First-principles data

DFT-PBEsol run on orthorhombic In₆PAs₅ in C222, No. 21 finished: ΔEf = -0.2 eV/atom
DFT-PBEsol run on orthorhombic SnSTe in I2₁2₁2₁, No. 24 finished: mean atomic volume = 33 Å3/atom
GFN1-xTB (tight binding) run on α-tin in Fd3̄m, No. 227 finished: bulk modulus B0 = 59 GPa; vs measured: bulk modulus = 42.6 GPa (α (diamond cubic))
DFT-PBEsol run on Ce2O2S in P-3m1 finished: unit-cell edge length a = 3.907 angstrom, length of lattice vector c = 6.684 angstrom, density = 6.471 g/cm³, average nearest-neighbor distance = 2.454 angstrom, shortest S–neighbor distance in the first coordination shell = 2.925 angstrom, d_max from S to its first coordination shell = 2.925 angstrom; vs measured: a = 4.008, c = 6.833 Å (La2O3 type), density = 6 g/cm³ (hexagonal, 298 K)
GW (G₀W₀@PBE) run on CaHfPb2O6 in P4mm finished: calculated Eg = 1.5 eV
DFT (r2SCAN) run on orthorhombic Ba₂SrY₃Ag₃Sn₃ in Imm2, No. 44 finished: density = 6.135 g/cm³, average nearest-neighbor distance = 3.298 angstrom, unit-cell edge length a = 5.498 angstrom, lattice parameter b = 16.56 angstrom, length of lattice vector c = 7.779 angstrom, mean distance d_avg of the 14 nearest atoms from the Sn site = 3.597 angstrom
DFT-PBEsol run on rhombohedral ZnTiBr₆ in R3̄, No. 148 finished: hole conductivity effective mass (directional harmonic mean) = 0.585 m0
DFT (r2SCAN) run on orthorhombic Mn₂Al₃Ga₃ in C222, No. 21 (remark: doubtful: it includes the strain energy of another functional's geometry) finished: ΔEf = -0.1 eV/atom
BEEF-vdW run on VSSe in Cm finished: average DOS within approximately ±0.2 eV of the Fermi level = 0.402 states/eV per atom, spin polarisation near the Fermi level = -59.94 %, maximum local spin moment = 0.879 Bohr magnetons
DFT (r2SCAN) run on rhombohedral TiSiC₂ in R3m, No. 160, R3m site ordering, fraction of unlike pairs = 25% finished: mean atomic volume = 12 Å3/atom
hybrid DFT (HSE06) run on cubic Cs₆TeSO₈F₂ in F4̄3m, No. 216 finished: mean atomic volume = 25 Å3/atom
hybrid DFT (HSE06) run on orthorhombic CaLaCuSSe₂ in Cmcm, No. 63 finished: calculated Eg = 1.8 eV
MACE-MPA-0 (machine-learned potential) run on Pt3RhCo6 in P3m1 finished: c44 = 71.10 GPa, Poisson's ratio (Hill) = 0.314, polycrystalline longitudinal sound velocity = 5.139 km s⁻¹, transverse elastic wave velocity in the polycrystal = 2.676 km s⁻¹, Debye characteristic temperature from elastic data = 378.3 K
DFT-PBEsol run on cubic V₆RhPd in Pm3̄, No. 200 finished: calculated Eg = 0.0 eV
MGGAC run on tetragonal Co₂Ni₉As in P4/mmm, No. 123 finished: magnetic moment per atom = 0.8 μ_B/atom
MACE-MPA-0 (machine-learned potential) run on tetragonal Sr₄Li₃AgTe₄F₄ in I4̄2m, No. 121, under uniaxial strain of -2% in the [110] direction finished: strain-induced change in total energy = 2.025 meV/atom, uniaxial normal stress (compression negative) = -1.435 GPa
HSE06@PBE run on orthorhombic PbClI in Pnma, No. 62 finished: calculated Eg = 3.5 eV
AK13 run on HgMg3Se2Te2 in R3m finished: conduction-band effective mass = 0.28 m0
PET-OMAD-S (machine-learned potential) run on hexagonal SrAuAs in P6̄m2, No. 187, -1.2% isotropic strain within the (0001) plane finished: strain-induced change in total energy = 4.098 meV/atom, mean in-plane normal stress in the tension-positive convention = -2.291 GPa
DFT (r2SCAN) run on orthorhombic RuCo₂GeSi₂ in Amm2, No. 38, under uniaxial strain of +2% in the [001] direction finished: average DOS within approximately ±0.2 eV of the Fermi level = 0.227 states/eV per atom, spin polarisation near the Fermi level = 32.43 %, maximum local spin moment = 1.047 Bohr magnetons, strain-induced change in total energy = 2.787 meV/atom, uniaxial normal stress (compression negative) = 3.697 GPa
DFT (LDA) run on TaMo3Se6Te2 in P3m1 (remark: doubtful: it includes the strain energy of another functional's geometry) finished: ΔEf = -0.6 eV/atom
vdW-DF2 run on tetragonal Cu₃TaSe₄ (copper tantalum selenide) in I4̄2m, No. 121 finished: ΔEf = -0.4 eV/atom
SG4 run on orthorhombic MoNiB₂ in Pnma, No. 62 finished: average DOS within approximately ±0.4 eV of the Fermi level = 0.286 states/eV per atom
HSE06+D3 run on SbAs3Se6 in P21/m, -1.6% uniaxial strain along [100] finished: d_max from Sb to its first coordination shell = 2.664 angstrom, mean ε_trans = 0.632 %
DFT (r2SCAN) run on rhombohedral InAl₆P₇ in R3m, No. 160, under uniaxial strain of -2% in the [112̄0] direction finished: hole conductivity effective mass (directional harmonic mean) = 0.409 m0, strain-induced change in total energy = 3.555 meV/atom, uniaxial normal stress (compression negative) = -2.699 GPa
optB88-vdW+SOC run on hexagonal UCoGa in P6̄2m, No. 189, under biaxial strain of +2.4% in the (0001) plane, other dimensions fixed finished: average DOS within approximately ±0.2 eV of the Fermi level = 1.557 states/eV per atom, maximum local spin moment = 1.152 Bohr magnetons, maximum absolute local orbital moment = 1.180 Bohr magnetons
PET-OMAD-S (machine-learned potential) run on alpha-magnesium pyrovanadate (remark: without LO-TO splitting) finished: ω_max(Γ) = 981 cm-1
PBEsol+DMFT run on tetragonal PdAgSb₄ in P4/mmm, No. 123 finished: largest lasting magnetic moment of any d shell in the paramagnetic regime = 0.000 Bohr magnetons, largest unscreened (instantaneous) d-shell local moment = 0.732 Bohr magnetons, quasiparticle mass enhancement 1/Z = 1.005
MACE-MPA-0 (machine-learned potential) run on rhombohedral Al₃SbO₇ in R3m, No. 160 finished: min. optical phonon freq. at Γ (imag. as negative) = -45.55 cm-1
PET-OMat-S (machine-learned potential) run on trigonal Ca₂H₃Br in P3̄m1, No. 164, under uniaxial strain of +0.8% in the [0001] direction finished: mean atomic volume = 15 Å3/atom
PBEsol+D3(BJ) run on trigonal Bi₂Te₃ (bismuth telluride) in P3̄m1, No. 164, +1% isotropic strain within the (0001) plane finished: conduction-band effective mass = 0.11 m0; vs measured: unstrained Bi2Te3 (tetradymite, R-3m): electron mass = 0.58 m_e (density-of-states)
hybrid DFT (HSE06) run on La2Lu2Ge2O in I4/mmm finished: average DOS within approximately ±0.2 eV of the Fermi level = 0.752 states/eV per atom